According to DFT-PBEsol, Rh2ZnGa [P4/mmm] has a D(E) averaged from about 0.2 eV below to about 0.2 eV above E_F of 0.275 states/eV per atom, a Fermi-surface average of v_F of 7.148 10⁵ m/s, an isotropic shear modulus μ (Hill approximation) of 95.46 GPa, a VRH-averaged elastic modulus E of 248.6 GPa, an elastic stiffness c11 of 313.1 GPa and an elastic stiffness c12 of 160.2 GPa. According to DFT (LDA), HfTe4Ti [P2/m] (at a pressure of 3 GPa) has a D(E) averaged from about 0.2 eV below to about 0.2 eV above E_F of 0.394 states/eV per atom. According to optB88-vdW, MoVZr [Imma] has a D(E) averaged from about 0.2 eV below to about 0.2 eV above E_F of 1.129 states/eV per atom. According to HISS, Ca2Pd2Sn [Immm] has a D(E) averaged from about 0.2 eV below to about 0.2 eV above E_F of 0.347 states/eV per atom. At the DFT (r2SCAN) level, Nb2Pt3 [Immm] shows a D(E) averaged from about 0.2 eV below to about 0.2 eV above E_F of 0.551 states/eV per atom. At the DFT (LDA) level, AgF [I4/mmm] shows a D(E) averaged from about 0.2 eV below to about 0.2 eV above E_F of 0.328 states/eV per atom and a Fermi-surface average of v_F of 2.475 10⁵ m/s. According to DFT (r2SCAN), WC-type NNb (shear strain of +1.5% between the [11-20] and [1-100] directions) has a D(E) averaged from about 0.2 eV below to about 0.2 eV above E_F of 0.086 states/eV per atom, a ΔE vs. the undeformed cell of 1.440 meV per atom and a shear stress component of 2.893 GPa. According to DFT (LDA), MoNbS6V [Cm] (+2% biaxial strain in (001), no Poisson relaxation) has a D(E) averaged from about 0.2 eV below to about 0.2 eV above E_F of 0.482 states/eV per atom, a ΔE vs. the undeformed cell of 11.36 meV per atom and a direction-averaged in-plane stress σ_ip (positive for tension) of 4.885 GPa. According to DFT-PBEsol, Hf2N [I41/amd] has a D(E) averaged from about 0.2 eV below to about 0.2 eV above E_F of 0.416 states/eV per atom. At the hybrid DFT (HSE06) level, Ga4NP2Sb [P3m1] ([1-100] axis strained by +2%, remaining dimensions unchanged) shows a D(E) averaged from about 0.2 eV below to about 0.2 eV above E_F of 0.074 states/eV per atom, a ΔE vs. the undeformed cell of 2.806 meV per atom and a σ_uniaxial (tensile > 0) of 2.098 GPa. At the TPSS level, ZrAgGa [P-6m2] (on the lattice of ZrAgAl) shows a D(E) averaged from about 0.2 eV below to about 0.2 eV above E_F of 0.682 states/eV per atom and a Fermi-surface average of v_F of 3.761 10⁵ m/s. At the DFT-PBEsol level, WPd4 [I4/mmm] (remark: doubtful) shows a D(E) averaged from about 0.2 eV below to about 0.2 eV above E_F of 1.018 states/eV per atom. According to HISS, Nb3Se2Te4 [P3m1] has a D(E) averaged from about 0.2 eV below to about 0.2 eV above E_F of 0.807 states/eV per atom. According to DFT (r2SCAN), AuHfPtZn [F-43m] has a D(E) averaged from about 0.2 eV below to about 0.2 eV above E_F of 0.446 states/eV per atom, a Fermi-surface average of v_F of 7.427 10⁵ m/s, an orientationally averaged unscreened plasma frequency of 6.352 eV and a direction-averaged ρλ of 9.602 10⁻¹⁶ Ω m². According to DFT (LDA), CuMg [Cmcm] (same cell size and shape as MgZn) has a D(E) averaged from about 0.2 eV below to about 0.2 eV above E_F of 0.349 states/eV per atom and a Fermi-surface average of v_F of 9.378 10⁵ m/s. At the DFT-PBEsol level, GaNiSn [F-43m] shows a D(E) averaged from about 0.2 eV below to about 0.2 eV above E_F of 0.351 states/eV per atom, a Fermi-surface average of v_F of 9.358 10⁵ m/s, an isotropic shear modulus μ (Hill approximation) of 42.92 GPa, a VRH-averaged elastic modulus E of 113.2 GPa, an elastic stiffness c11 of 161.2 GPa and an elastic stiffness c12 of 75.40 GPa. At the DFT (r2SCAN) level, NaO3 [Imm2] shows a D(E) averaged from about 0.2 eV below to about 0.2 eV above E_F of 0.342 states/eV per atom and a Fermi-surface average of v_F of 2.197 10⁵ m/s. At the optB86b-vdW level, Hf2WAl3 [R-3m] shows a D(E) averaged from about 0.2 eV below to about 0.2 eV above E_F of 0.655 states/eV per atom. At the rSCAN level, B6V2W [R-3m] shows a D(E) averaged from about 0.2 eV below to about 0.2 eV above E_F of 0.425 states/eV per atom. At the LDA+SOC level, Au3Mo [R-3m] (same cell size and shape as MoPd3) shows a D(E) averaged from about 0.2 eV below to about 0.2 eV above E_F of 0.604 states/eV per atom. According to DFT-PBEsol, FeNb5 [Cmmm] has a D(E) averaged from about 0.2 eV below to about 0.2 eV above E_F of 0.747 states/eV per atom, an isotropic shear modulus μ (Hill approximation) of 67.23 GPa, a VRH-averaged elastic modulus E of 181.2 GPa, a VRH Poisson's ratio of 0.347, a polycrystalline longitudinal sound velocity of 5.689 km s⁻¹ and a shear sound speed (polycrystalline) of 2.750 km s⁻¹. At the TASK level, GaRu3 [I4/mmm] shows a D(E) averaged from about 0.2 eV below to about 0.2 eV above E_F of 1.060 states/eV per atom and a Fermi-surface average of v_F of 3.898 10⁵ m/s. According to HSEsol, BaRuAs [P4/nmm] has a D(E) averaged from about 0.2 eV below to about 0.2 eV above E_F of 0.477 states/eV per atom, an isotropic shear modulus μ (Hill approximation) of 21.32 GPa, a VRH-averaged elastic modulus E of 53.16 GPa, an elastic stiffness c11 of 128.6 GPa, an elastic stiffness c12 of 27.50 GPa and an elastic stiffness c13 of 11.76 GPa. At the HISS level, InPb [P4/mmm] shows a D(E) averaged from about 0.2 eV below to about 0.2 eV above E_F of 0.427 states/eV per atom and a Fermi-surface average of v_F of 14.31 10⁵ m/s.